Formula  Symmetry  System  Theory  Lowest optical phonon frequency at Γ (imaginary shown as negative) [1/cm]
BN  -  ultrathin sheet  rev-vdW-DF2  803.9
Pb3Hf2NbO9  P4/mmm  -  SevenNet-l3i5 (machine-learned potential)  -91.25
SnO  Pmn21  -  rVV10  94.39
Cd4ZnSe2Te3  Imm2  -  Stillinger-Weber (force field)  42.13
Na2NiO2  Immm  +3% [100] uniaxial strain, lateral dimensions fixed  DFT (PBEsol)  138.4
InAlPSb  P-4m2  -3% uniaxial strain along [100]  WC  41.94
ZrPd5  F-43m  -  PET-OMat-S (machine-learned potential)  -48.60
fluorite-type CoSi2  Fm-3m  +0.5% uniaxial strain along [111]  DFT (PBE)  321.2
Ga3PAs2  Imm2  -  r2SCAN meta-GGA  83.84
cubic TiO2  Fm-3m  -  PET-MAD-S 1.6 (machine-learned potential)  -84.67
hcp Rh  -  -  r2SCAN meta-GGA  151.4
PdCoSi4  P4/mmm  -  PET-OMat-S (machine-learned potential)  127.9
TiN  -  +1.5% (110) biaxial strain, out-of-plane dimension fixed  PET-OMat-S (machine-learned potential)  447.0
Hf3Si3N8  Pm  -  PET-OMat-S (machine-learned potential)  -123.5
ordered Hf0.75Zr0.25N  Pm-3m  -  MACE-MPA-0 (machine-learned potential)  100.0
InGa5P6  R3  -  SevenNet-0 (machine-learned potential)  75.09